ordered GaSe₀.₅S₀.₅ in R3m | rev-vdW-DF2 | lowest zone-center optical phonon frequency (negative if imaginary): 62.02 cm^-1
Au₃Mn₂Pt₃ in Pmmm | hybrid DFT (HSE06) | lowest zone-center optical phonon frequency (negative if imaginary): 69.97 cm^-1
BaLi₂Sb₂Sr in P3̄m1 | PET-MAD-S 1.6 (machine-learned potential) | lowest zone-center optical phonon frequency (negative if imaginary): 70.33 cm^-1
Ni7Mg in Fm-3m | MACE-MPA-0 (machine-learned potential) | lowest zone-center optical phonon frequency (negative if imaginary): 115.7 cm^-1
orthorhombic beryllium silicon nitride, -2.4% uniaxial strain parallel to [010] | DFT (PBEsol) | lowest zone-center optical phonon frequency (negative if imaginary): 289.1 cm^-1 | average electronic part of the relative permittivity: 4.600 | directionally averaged long-wavelength refractive index: 2.145
CaCo₂Sn₇ in I4/mmm | DFT (PBEsol) | lowest zone-center optical phonon frequency (negative if imaginary): 44.57 cm^-1
Hf₃NNb in Pm3̄m | PET-OMat-S (machine-learned potential) | lowest zone-center optical phonon frequency (negative if imaginary): 116.8 cm^-1
C₃H₅N₃O₈ in Cmc2₁, under 4 GPa | r2SCAN+D3(BJ) | lowest zone-center optical phonon frequency (negative if imaginary): 38.37 cm^-1
tetragonal yttrium oxide fluoride | DFT (PBEsol) | lowest zone-center optical phonon frequency (negative if imaginary): 131.1 cm^-1
GaMn₄V₃ in R3̄m | MACE-MPA-0 (machine-learned potential) | lowest zone-center optical phonon frequency (negative if imaginary): 169.2 cm^-1
FeAu5Ag2 in I4/mmm | DFT (PBEsol) | lowest zone-center optical phonon frequency (negative if imaginary): 59.43 cm^-1
Co₃Ru₂ in P4/mmm | DFT (PBEsol) | lowest zone-center optical phonon frequency (negative if imaginary): 77.39 cm^-1
FePd3 in I4/mmm | EAM (force field) | lowest zone-center optical phonon frequency (negative if imaginary): 137.5 cm^-1
Fe₈Mn₂Ni₃Rh₃ in Amm2 | MACE-MPA-0 (machine-learned potential) | lowest zone-center optical phonon frequency (negative if imaginary): 73.48 cm^-1
In8Pb3 in C2/m | PET-OMAD-S (machine-learned potential) (remark: doubtful: it relaxed to a cell whose proportions differ from the given one's by over 8%) | lowest zone-center optical phonon frequency (negative if imaginary): 23.01 cm^-1
GaO₃Sb in Cm | DFT (PBEsol) | lowest zone-center optical phonon frequency (negative if imaginary): 149.0 cm^-1 | average electronic part of the relative permittivity: 5.129 | threshold energy for strong absorption (10 per micrometer): 3.491 eV | optical reflectance for 589 nm light: 18.11 % | index of refraction at 589 nm: 2.482 | extinction coefficient at 589 nm: 0.000
Pb₄SSn₂Te₅ in P3m1 | DFT (PBEsol) | lowest zone-center optical phonon frequency (negative if imaginary): 21.03 cm^-1
NaAgCrO4 in I-4 | PET-MAD-S 1.6 (machine-learned potential) | lowest zone-center optical phonon frequency (negative if imaginary): 74.53 cm^-1
SrCo3O4 in Cmmm | DFT (PBEsol) | lowest zone-center optical phonon frequency (negative if imaginary): 104.8 cm^-1
Hf5Mn4Cu in P4/mmm | DFT (r2SCAN) (remark: doubtful) | lowest zone-center optical phonon frequency (negative if imaginary): 32.68 cm^-1
B₂In₂PSb₃ in P4̄m2 | PET-OMat-S (machine-learned potential) | lowest zone-center optical phonon frequency (negative if imaginary): 41.18 cm^-1
As₄Si₃ in P4̄3m, -4.5% uniaxial strain parallel to [111] | DFT (PBEsol) | lowest zone-center optical phonon frequency (negative if imaginary): 85.95 cm^-1
elemental silicon-III | DFT (r2SCAN) | lowest zone-center optical phonon frequency (negative if imaginary): 174.3 cm^-1
Mg₄Se₅Sn in R3̄m | MACE-MPA-0 (machine-learned potential) | lowest zone-center optical phonon frequency (negative if imaginary): 49.53 cm^-1